First-principles data

Compound, Case, Theory, Remark, Result
gaseous Ni(PH3), name: (phosphine)nickel, binary-encounter-Bethe (BEB) theory on Hartree-Fock orbitals with an ωB97M-V threshold, not checked against measurements; its ionization threshold is unsure; Hartree-Fock's electronic state may differ from DFT's, peak total electron-impact ionization cross section 8.89 Å²; electron energy at the peak of the ionization cross section 85 eV
gaseous GeCl3I, name: trichloroiodogermane, binary-encounter-Bethe (BEB) theory on Hartree-Fock orbitals with an ωB97M-V threshold, not checked against measurements, peak total electron-impact ionization cross section 16.5 Å²; electron energy at the peak of the ionization cross section 65 eV
gaseous Rh(C2H4), name: (ethylene)rhodium, binary-encounter-Bethe (BEB) theory on Hartree-Fock orbitals with an ωB97M-V threshold, not checked against measurements; Hartree-Fock's electronic state may differ from DFT's, peak total electron-impact ionization cross section 12.3 Å²; electron energy at the peak of the ionization cross section 72 eV
gaseous Al(OH)3, name: trihydroxoaluminium, binary-encounter-Bethe (BEB) theory on Hartree-Fock orbitals with an ωB97M-V threshold, not checked against measurements, peak total electron-impact ionization cross section 7.74 Å²; electron energy at the peak of the ionization cross section 90 eV
gaseous c-C4H3F5, "name: 1,1,2,2,3-pentafluorocyclobutane", binary-encounter-Bethe (BEB) theory on Hartree-Fock orbitals with an ωB97M-V threshold, -, peak total electron-impact ionization cross section 11.2 Å²
gaseous Ta(SiH3)F4, name: tetrafluoro(silyl)tantalum, binary-encounter-Bethe (BEB) theory on Hartree-Fock orbitals with an ωB97M-V threshold, not checked against measurements; Hartree-Fock's electronic state may differ from DFT's, peak total electron-impact ionization cross section 10.7 Å²; electron energy at the peak of the ionization cross section 96 eV
gaseous ZrBr, name: zirconium monobromide, binary-encounter-Bethe (BEB) theory on Hartree-Fock orbitals with an ωB97M-V threshold, not checked against measurements; Hartree-Fock's electronic state may differ from DFT's; a ground state's spin is unsure, peak total electron-impact ionization cross section 10.5 Å²; electron energy at the peak of the ionization cross section 53 eV
gaseous W(OMe)4, name: tetramethoxotungsten, binary-encounter-Bethe (BEB) theory on Hartree-Fock orbitals with an ωB97M-V threshold, not checked against measurements; its ionization threshold is unsure; Hartree-Fock's electronic state may differ from DFT's, peak total electron-impact ionization cross section 22.0 Å²; electron energy at the peak of the ionization cross section 83 eV